Computed values

KHBr2 in #166, same cell size and shape as KHCl2 by r²SCAN → mean distance to the nearest neighbour 2.025 Å, mean distance from the Br site to its first shell of neighbours 1.663 Å
ordered Sn0.5Ge0.5Se2 in #5, -3% [100] uniaxial strain, lateral dimensions fixed by HSE → mean distance to the nearest neighbour 2.390 Å, shortest distance from Ge to its first shell of neighbours 2.358 Å, longest distance from Ge to its first shell of neighbours 2.360 Å
NbPtSi in P63mc, on the lattice of HfPtSi by r²SCAN → mean distance to the nearest neighbour 2.592 Å, mean distance from the Nb site to its 14 nearest neighbours 3.000 Å
vanadium(IV) oxide (VO2) in #225, same cell size and shape as CrO2 by r²SCAN → mean distance to the nearest neighbour 2.023 Å, mean distance from the V site to its 8 nearest neighbours 2.023 Å
ordered Hf0.5Zr0.5S2 in #164, +2.25% biaxial strain parallel to (0001), zero out-of-plane strain by r²SCAN+D3(BJ) → mean distance to the nearest neighbour 2.568 Å, shortest distance from S to its first shell of neighbours 2.559 Å, longest distance from S to its first shell of neighbours 2.576 Å
bismuthinite (bismuth trisulfide) in #62, [010]–[100] shear strain: +2.4% by HSE06+D3 → mean distance to the nearest neighbour 2.626 Å, shortest distance from S to its first shell of neighbours 2.585 Å, longest distance from S to its first shell of neighbours 3.033 Å
lanthanum aluminum germanide (LaAlGe) in #191, same cell size and shape as LaGaGe by r²SCAN → mean distance to the nearest neighbour 2.761 Å, mean distance from the Al site to its 3 nearest neighbours 2.503 Å
CdLa2VO6 in #148, same cell size and shape as MgLa2VO6 by HSE → mean distance to the nearest neighbour 1.983 Å, mean distance from the Cd site to its 6 nearest neighbours 2.147 Å
Cs4RbCuO2Te in #123, [110]–[001] shear strain: +1.12% by HSE → mean distance to the nearest neighbour 2.689 Å, shortest distance from Cu to its first shell of neighbours 1.799 Å, longest distance from Cu to its first shell of neighbours 1.799 Å
SrNi2B2N in #139, same cell size and shape as SrRh2B2N by r²SCAN → mean distance to the nearest neighbour 1.912 Å, mean distance from the Ni site to its 4 nearest neighbours 2.217 Å
LaGa6Si in P4/mmm, on the lattice of LaGa6Al by r²SCAN → mean distance to the nearest neighbour 2.654 Å, mean distance from the Si site to its 8 nearest neighbours 2.666 Å
BaLaSi2Ge2 in #164, same cell size and shape as BaLaAl2Ge2 by r²SCAN → mean distance to the nearest neighbour 2.793 Å, mean distance from the Si site to its 3 nearest neighbours 2.559 Å
L10 VRh, same cell size and shape as VPt by GGA-PBEsol → mean distance to the nearest neighbour 2.668 Å, mean distance from the Rh site to its 12 nearest neighbours 2.689 Å
LaYMn2Co2As4 in C222, on the lattice of LaYMn2Co2P4 by GGA-PBEsol → mean distance to the nearest neighbour 2.389 Å, mean distance from the As site to its 4 nearest neighbours 2.242 Å
NbCr2Si in #40, same cell size and shape as Ta2NbSi by GGA-PBEsol (remark: doubtful) → mean distance to the nearest neighbour 2.593 Å, mean distance from the Cr site to its 14 nearest neighbours 2.944 Å
BaCu2O2 in #141, [001]–[100] shear strain: +4.5% by r²SCAN → mean distance to the nearest neighbour 1.986 Å, shortest distance from O to its first shell of neighbours 1.821 Å, longest distance from O to its first shell of neighbours 1.831 Å